Relaxed structures from a DFT study of Zn on Ga's site at the Ga core of the Lomer edge dislocation in GaAs (F-43m)

They can include metastable forms and reference structures, such as a clean host or a free molecule. Learned potentials proposed many of the starting structures, and made any amorphous part.

The defect in the dipole's cell (As280Ga279Zn, charge -1), relaxed in r2SCAN:
560
Lattice="19.9079 -20.1493 -2.0116 19.9108 20.1493 1.9971 0 0 16.0337" pbc="T T T"
Ga 19.95 -18.003 -0.007
As 22.042 -16.566 -0.008
As 18.072 -16.512 -0.008
Ga 24.428 -12.282 -0.009
Ga 20.437 -12.247 -0.008
Ga 16.544 -12.139 -0.006
Ga 12.631 -11.976 -0.005
As 26.507 -10.881 -0.01
As 18.53 -10.752 -0.007
As 22.451 -10.811 -0.009
As 10.615 -10.673 -0.004
As 14.637 -10.676 -0.006
Ga 8.638 -6.671 -0.003
Ga 12.607 -6.665 -0.005
Ga 16.498 -6.549 -0.006
Ga 20.354 -6.465 -0.009
Ga 24.368 -6.463 -0.01
Ga 28.463 -6.377 -0.011
Ga 32.58 -6.38 -0.012
As 10.618 -5.359 -0.004
As 6.731 -5.221 -0.003
As 14.504 -5.212 -0.005
As 18.352 -5.022 -0.008
As 22.312 -5.023 -0.009
As 26.352 -4.974 -0.01
As 34.694 -4.976 -0.012
As 30.523 -4.854 -0.011
Ga 9.406 -1.238 -0.004
Ga 11.839 -1.207 -0.004
Ga 5.561 -0.818 -0.002
Zn 15.629 -0.815 -0.006
Ga 1.544 -0.741 -0.001
Ga 19.655 -0.717 -0.008
Ga 23.72 -0.695 -0.009
Ga 37.325 -0.698 -0.014
Ga 27.815 -0.621 -0.01
Ga 33.234 -0.62 -0.012
As 19.556 -19.405 1.997
Ga 18.29 -15.095 1.997
Ga 22.256 -15.141 1.996
As 20.327 -13.672 1.996
As 24.344 -13.737 1.995
As 16.475 -13.518 1.998
Ga 18.527 -9.355 1.997
Ga 22.449 -9.363 1.994
Ga 26.494 -9.391 1.994
Ga 30.522 -9.404 1.993
Ga 10.618 -9.328 1.999
Ga 14.628 -9.327 1.998
As 8.608 -8.014 2.001
As 12.624 -8.013 1.998
As 16.577 -7.928 1.996
As 20.469 -7.897 1.994
As 24.46 -7.926 1.994
As 28.509 -7.875 1.993
Ga 10.627 -4.021 1.998
Ga 6.851 -3.86 2.002
Ga 14.413 -3.848 2.007
Ga 18.134 -3.615 2.012
Ga 22.114 -3.587 1.994
Ga 26.213 -3.517 1.994
Ga 34.831 -3.52 1.992
Ga 30.521 -3.36 1.993
As 8.795 -2.51 2.001
As 12.45 -2.508 1.991
As 5.125 -2.212 2.002
As 16.123 -2.207 1.971
As 20.037 -2.147 1.988
As 24.053 -2.118 1.994
As 36.993 -2.118 1.99
As 28.22 -2.024 1.994
As 32.828 -2.024 1.992
Ga 8.186 1.916 2.001
Ga 13.033 1.904 1.978
Ga 4.054 2.099 2.003
Ga 17.194 2.078 1.968
Ga 21.188 2.144 1.992
Ga 25.127 2.205 1.995
Ga 35.923 2.207 1.99
Ga 28.791 2.681 1.993
Ga 32.259 2.68 1.992
As 10.601 3.116 2.006
As 6.237 3.468 2.002
As 14.994 3.455 1.997
As 19.098 3.585 2.002
As 23.067 3.635 1.996
As 26.769 3.932 1.994
As 34.281 3.932 1.992
As 30.525 4.277 1.993
Ga 8.595 7.721 2.001
Ga 12.631 7.711 1.998
Ga 16.711 7.859 1.997
Ga 20.704 7.898 1.996
Ga 24.597 8.008 1.995
Ga 28.512 8.172 1.994
As 10.615 9.242 2
As 14.63 9.261 1.999
As 18.689 9.335 1.998
As 22.611 9.397 1.995
As 26.504 9.472 1.995
Ga 24.649 13.588 1.995
Ga 16.766 13.679 1.999
Ga 20.777 13.674 1.997
As 18.825 15.122 1.997
As 22.789 15.113 1.996
Ga 19.951 -18.003 4.001
As 22.044 -16.566 4
As 18.073 -16.512 4.001
Ga 24.429 -12.283 3.999
Ga 20.438 -12.248 4
Ga 16.544 -12.14 4.002
Ga 12.631 -11.977 4.003
As 26.507 -10.881 3.999
As 18.53 -10.753 4.001
As 22.451 -10.812 3.998
As 10.615 -10.673 4.004
As 14.637 -10.677 4.002
Ga 8.638 -6.671 4.005
Ga 12.6 -6.675 4.005
Ga 16.497 -6.56 4.004
Ga 20.366 -6.478 4.003
Ga 24.371 -6.465 3.998
Ga 28.464 -6.377 3.997
Ga 32.581 -6.379 3.996
As 10.618 -5.359 4.002
As 6.73 -5.222 4.006
As 14.5 -5.227 4.003
As 18.362 -5.043 4.003
As 22.315 -5.025 3.997
As 26.354 -4.974 3.997
As 34.694 -4.976 3.996
As 30.524 -4.855 3.997
Ga 9.411 -1.234 4.003
Ga 11.848 -1.236 3.996
Ga 15.698 -0.863 3.978
Ga 5.561 -0.819 4.006
Ga 1.544 -0.741 4.008
Ga 19.684 -0.745 3.993
Ga 23.721 -0.698 3.998
Ga 37.325 -0.698 3.995
Ga 27.815 -0.621 3.998
Ga 33.233 -0.621 3.996
As 7.755 0.531 4.005
As 13.498 0.527 3.988
As 3.68 0.694 4.008
As 17.553 0.689 3.993
As 21.583 0.742 3.998
As 25.62 0.816 3.999
As 35.43 0.817 3.994
As 29.28 1.343 3.997
As 31.768 1.343 3.996
Ga 10.607 4.635 4.005
Ga 6.4 4.91 4.006
Ga 14.833 4.898 3.994
Ga 18.887 5.007 4
Ga 22.85 5.052 4
Ga 26.679 5.306 3.998
Ga 34.372 5.306 3.996
Ga 30.526 5.578 3.997
As 8.575 6.219 4.007
As 12.65 6.208 4.004
As 16.795 6.409 4.003
As 20.815 6.479 4.003
As 24.665 6.631 3.999
As 28.516 6.837 3.998
As 32.535 6.837 3.996
Ga 14.642 10.751 4.003
Ga 18.689 10.78 4.002
Ga 22.614 10.79 4
Ga 26.518 10.818 3.999
As 16.678 12.218 4.003
As 24.566 12.218 3.999
As 12.63 12.272 4.004
As 20.672 12.25 4.001
Ga 22.988 16.527 4
Ga 19.015 16.554 4.002
As 21.096 18.002 4.001
As 19.556 -19.405 6.005
Ga 18.291 -15.095 6.005
Ga 22.257 -15.142 6.004
As 20.328 -13.673 6.004
As 24.346 -13.738 6.003
As 16.475 -13.519 6.006
Ga 18.529 -9.36 6.006
Ga 22.453 -9.368 6.004
Ga 26.495 -9.391 6.002
Ga 10.615 -9.332 6.009
Ga 14.626 -9.332 6.007
As 8.608 -8.014 6.009
As 12.622 -8.019 6.009
As 16.578 -7.934 6.006
As 20.472 -7.904 6.005
As 24.461 -7.927 6.002
As 28.51 -7.875 6.002
Ga 10.621 -4.027 6.007
Ga 6.852 -3.86 6.009
Ga 14.392 -3.866 6.006
Ga 18.16 -3.631 6.005
Ga 22.124 -3.595 6.002
Ga 26.215 -3.519 6.002
Ga 34.831 -3.521 6
Ga 30.522 -3.361 6.001
As 8.797 -2.508 6.007
As 12.445 -2.512 6.006
As 5.125 -2.212 6.011
As 16.116 -2.217 6.009
As 20.047 -2.149 6.002
As 24.055 -2.118 6.003
As 36.993 -2.118 5.999
As 28.221 -2.024 6.002
As 32.828 -2.024 6
Ga 8.19 1.912 6.009
Ga 13.064 1.893 5.995
Ga 4.056 2.099 6.012
Ga 17.184 2.086 5.997
Ga 21.19 2.142 6.002
Ga 25.127 2.205 6.003
Ga 35.924 2.206 5.998
Ga 28.791 2.681 6.002
Ga 32.259 2.68 6
As 10.617 3.105 6.007
As 6.241 3.466 6.01
As 14.997 3.463 6.004
As 19.097 3.581 6.004
As 23.067 3.636 6.005
As 26.768 3.932 6.002
As 34.281 3.932 6
As 30.525 4.277 6.001
Ga 8.595 7.72 6.011
Ga 12.632 7.712 6.007
Ga 16.711 7.861 6.006
Ga 20.705 7.9 6.006
Ga 24.598 8.008 6.003
Ga 28.512 8.171 6.002
As 10.616 9.242 6.009
As 14.63 9.262 6.008
As 18.689 9.336 6.007
As 22.612 9.398 6.005
As 26.504 9.472 6.003
Ga 24.648 13.588 6.003
Ga 16.766 13.679 6.007
Ga 20.777 13.675 6.005
As 18.825 15.122 6.006
As 22.789 15.113 6.004
Ga 19.951 -18.003 8.01
As 22.044 -16.566 8.008
As 18.073 -16.512 8.009
Ga 24.43 -12.285 8.007
Ga 20.438 -12.25 8.009
Ga 16.544 -12.142 8.011
Ga 12.63 -11.978 8.012
As 26.508 -10.882 8.006
As 18.531 -10.756 8.01
As 22.453 -10.815 8.007
As 10.613 -10.676 8.013
As 14.637 -10.679 8.011
Ga 8.637 -6.672 8.014
Ga 12.6 -6.674 8.012
Ga 16.498 -6.565 8.011
Ga 20.367 -6.478 8.008
Ga 24.373 -6.467 8.007
Ga 28.465 -6.378 8.006
Ga 32.581 -6.38 8.005
As 10.618 -5.358 8.013
As 6.731 -5.221 8.014
As 14.504 -5.225 8.012
As 18.358 -5.042 8.009
As 22.316 -5.027 8.008
As 26.354 -4.975 8.006
As 34.694 -4.976 8.005
As 30.524 -4.855 8.005
Ga 9.407 -1.236 8.013
Ga 11.843 -1.241 8.013
Ga 5.561 -0.819 8.015
Ga 15.686 -0.833 8.01
Ga 1.544 -0.742 8.016
Ga 19.689 -0.747 8.009
Ga 23.723 -0.699 8.008
Ga 37.325 -0.698 8.003
Ga 27.815 -0.621 8.006
Ga 33.233 -0.621 8.004
As 7.755 0.531 8.015
As 13.49 0.526 8.011
As 3.68 0.694 8.016
As 17.557 0.693 8.009
As 21.584 0.743 8.008
As 25.621 0.816 8.008
As 35.43 0.817 8.003
As 29.28 1.343 8.006
As 31.769 1.343 8.005
Ga 10.615 4.626 8.013
Ga 6.403 4.909 8.014
Ga 14.833 4.9 8.011
Ga 18.885 5.002 8.009
Ga 22.85 5.052 8.009
Ga 26.679 5.305 8.006
Ga 34.372 5.306 8.004
Ga 30.526 5.578 8.005
As 8.581 6.214 8.013
As 12.652 6.208 8.012
As 16.795 6.409 8.011
As 20.813 6.475 8.009
As 24.664 6.63 8.007
As 28.515 6.836 8.006
As 32.535 6.837 8.004
Ga 10.615 10.746 8.013
Ga 14.642 10.752 8.012
Ga 18.689 10.781 8.011
Ga 22.615 10.792 8.008
Ga 26.518 10.818 8.007
As 16.678 12.219 8.011
As 24.566 12.219 8.008
As 12.63 12.273 8.012
As 20.672 12.251 8.009
Ga 22.988 16.527 8.009
Ga 19.015 16.554 8.01
As 21.096 18.002 8.009
As 19.556 -19.405 10.014
Ga 18.29 -15.095 10.014
Ga 22.256 -15.141 10.013
As 20.327 -13.673 10.013
As 24.344 -13.737 10.012
As 16.475 -13.519 10.015
Ga 18.529 -9.36 10.014
Ga 22.453 -9.368 10.011
Ga 26.496 -9.392 10.01
Ga 10.615 -9.332 10.016
Ga 14.626 -9.332 10.015
As 8.608 -8.014 10.018
As 12.622 -8.018 10.015
As 16.577 -7.934 10.015
As 20.472 -7.904 10.012
As 24.461 -7.928 10.011
As 28.51 -7.875 10.01
Ga 10.621 -4.027 10.019
Ga 6.852 -3.86 10.018
Ga 14.392 -3.865 10.018
Ga 18.16 -3.631 10.013
Ga 22.124 -3.595 10.013
Ga 26.215 -3.519 10.011
Ga 34.831 -3.521 10.009
Ga 30.522 -3.361 10.01
As 8.797 -2.508 10.018
As 12.445 -2.512 10.021
As 5.125 -2.212 10.02
As 16.116 -2.217 10.011
As 20.047 -2.149 10.016
As 24.055 -2.118 10.013
As 36.993 -2.118 10.007
As 28.221 -2.024 10.011
As 32.828 -2.024 10.009
Ga 8.19 1.912 10.02
Ga 13.065 1.893 10.027
Ga 4.056 2.099 10.021
Ga 17.184 2.086 10.021
Ga 21.19 2.142 10.015
Ga 25.127 2.205 10.013
Ga 35.924 2.206 10.007
Ga 28.791 2.681 10.01
Ga 32.259 2.68 10.009
As 10.617 3.104 10.019
As 6.241 3.467 10.019
As 14.998 3.463 10.018
As 19.097 3.582 10.015
As 23.067 3.636 10.013
As 26.768 3.932 10.011
As 34.281 3.932 10.009
As 30.525 4.277 10.01
Ga 8.596 7.72 10.016
Ga 12.633 7.711 10.018
Ga 16.711 7.86 10.016
Ga 20.705 7.9 10.012
Ga 24.597 8.008 10.012
Ga 28.51 8.169 10.011
As 10.616 9.242 10.017
As 14.63 9.262 10.016
As 18.689 9.336 10.014
As 22.611 9.397 10.011
As 26.504 9.472 10.011
Ga 24.649 13.588 10.012
Ga 16.766 13.679 10.016
Ga 20.777 13.674 10.014
As 18.825 15.122 10.014
As 22.789 15.114 10.013
Ga 19.95 -18.003 12.018
As 22.042 -16.566 12.017
As 18.073 -16.512 12.018
Ga 24.428 -12.283 12.016
Ga 20.437 -12.248 12.018
Ga 16.544 -12.14 12.019
Ga 12.631 -11.977 12.021
As 26.507 -10.881 12.015
As 18.53 -10.753 12.019
As 22.451 -10.812 12.017
As 10.615 -10.673 12.022
As 14.637 -10.677 12.02
Ga 8.638 -6.671 12.023
Ga 12.6 -6.675 12.018
Ga 16.497 -6.56 12.018
Ga 20.366 -6.478 12.014
Ga 24.371 -6.465 12.016
Ga 28.464 -6.378 12.014
Ga 32.581 -6.38 12.013
As 10.618 -5.358 12.024
As 6.73 -5.222 12.021
As 14.5 -5.227 12.021
As 18.362 -5.044 12.015
As 22.315 -5.025 12.019
As 26.354 -4.974 12.015
As 34.694 -4.976 12.013
As 30.524 -4.855 12.014
Ga 9.411 -1.233 12.023
Ga 11.847 -1.236 12.03
Ga 15.699 -0.863 12.042
Ga 5.561 -0.819 12.024
Ga 1.544 -0.741 12.025
Ga 19.684 -0.745 12.026
Ga 23.722 -0.698 12.018
Ga 37.325 -0.698 12.012
Ga 27.815 -0.621 12.015
Ga 33.233 -0.621 12.013
As 7.754 0.531 12.024
As 13.498 0.527 12.034
As 3.68 0.694 12.025
As 17.553 0.689 12.025
As 21.583 0.743 12.019
As 25.62 0.816 12.017
As 35.43 0.817 12.011
As 29.28 1.343 12.015
As 31.768 1.343 12.014
Ga 10.607 4.634 12.021
Ga 6.4 4.91 12.023
Ga 14.834 4.898 12.028
Ga 18.887 5.007 12.019
Ga 22.85 5.052 12.018
Ga 26.679 5.305 12.016
Ga 34.372 5.306 12.013
Ga 30.526 5.578 12.014
As 8.576 6.219 12.02
As 12.65 6.208 12.021
As 16.795 6.409 12.019
As 20.815 6.479 12.016
As 24.665 6.631 12.016
As 28.515 6.836 12.015
As 32.535 6.837 12.014
Ga 10.615 10.745 12.021
Ga 14.642 10.751 12.021
Ga 18.689 10.78 12.019
Ga 22.614 10.79 12.016
Ga 26.518 10.818 12.016
As 16.678 12.218 12.02
As 24.565 12.218 12.015
As 12.63 12.272 12.021
As 20.672 12.25 12.018
Ga 22.988 16.527 12.018
Ga 19.015 16.554 12.019
As 21.096 18.002 12.018
As 19.555 -19.405 14.022
Ga 18.29 -15.095 14.022
Ga 22.255 -15.141 14.021
As 20.326 -13.672 14.022
As 24.343 -13.736 14.02
As 16.475 -13.518 14.024
Ga 18.527 -9.355 14.023
Ga 22.449 -9.364 14.021
Ga 26.494 -9.391 14.019
Ga 30.522 -9.404 14.018
Ga 10.618 -9.329 14.026
Ga 14.628 -9.327 14.024
As 8.608 -8.015 14.027
As 12.624 -8.013 14.026
As 16.577 -7.928 14.025
As 20.469 -7.897 14.023
As 24.46 -7.926 14.02
As 28.509 -7.875 14.019
Ga 10.627 -4.021 14.028
Ga 6.852 -3.86 14.025
Ga 14.414 -3.846 14.018
Ga 18.134 -3.616 14.005
Ga 22.114 -3.587 14.022
Ga 26.213 -3.517 14.019
Ga 34.831 -3.52 14.017
Ga 30.521 -3.36 14.018
As 8.795 -2.51 14.024
As 12.45 -2.508 14.035
As 5.125 -2.212 14.028
As 16.124 -2.206 14.05
As 20.037 -2.147 14.03
As 24.053 -2.118 14.021
As 36.993 -2.118 14.016
As 28.22 -2.024 14.019
As 32.829 -2.024 14.017
Ga 8.187 1.917 14.028
Ga 13.034 1.905 14.045
Ga 4.054 2.099 14.029
Ga 21.188 2.144 14.025
Ga 25.127 2.205 14.022
Ga 35.923 2.206 14.015
Ga 28.791 2.681 14.019
Ga 32.259 2.68 14.018
As 10.601 3.115 14.02
As 6.237 3.468 14.027
As 14.994 3.455 14.025
As 19.098 3.585 14.017
As 23.067 3.635 14.021
As 26.769 3.932 14.019
As 34.281 3.932 14.017
As 30.525 4.277 14.018
Ga 8.595 7.72 14.026
Ga 12.631 7.711 14.026
Ga 16.711 7.859 14.025
Ga 20.704 7.898 14.022
Ga 24.597 8.008 14.02
Ga 28.511 8.171 14.02
As 10.615 9.242 14.025
As 14.63 9.261 14.024
As 18.689 9.335 14.023
As 22.611 9.397 14.02
As 26.504 9.471 14.02
Ga 24.648 13.587 14.02
Ga 16.766 13.679 14.024
Ga 20.777 13.674 14.022
As 18.825 15.122 14.023
As 22.789 15.113 14.022
Ga 17.194 2.077 14.051
As 7.753 0.531 16.031
As 13.475 0.555 16.028
As 3.679 0.694 16.033
As 17.526 0.666 16.026
As 21.582 0.737 16.025
As 25.622 0.815 16.025
As 35.431 0.817 16.02
As 29.281 1.343 16.023
As 31.769 1.342 16.022
Ga 10.605 4.632 16.029
Ga 6.399 4.911 16.031
Ga 14.832 4.894 16.028
Ga 18.886 5 16.026
Ga 22.85 5.052 16.026
Ga 26.679 5.305 16.024
Ga 34.372 5.306 16.021
Ga 30.526 5.578 16.023
As 8.575 6.219 16.03
As 12.649 6.207 16.029
As 16.794 6.406 16.028
As 20.813 6.476 16.026
As 24.664 6.63 16.024
As 28.516 6.836 16.023
As 32.535 6.837 16.022
Ga 14.641 10.751 16.028
Ga 18.689 10.78 16.027
Ga 22.614 10.79 16.025
Ga 26.518 10.818 16.024
As 16.678 12.218 16.028
As 24.566 12.218 16.024
As 12.63 12.272 16.029
As 20.672 12.25 16.026
Ga 22.988 16.527 16.026
Ga 19.015 16.554 16.027
As 21.096 18.002 16.026
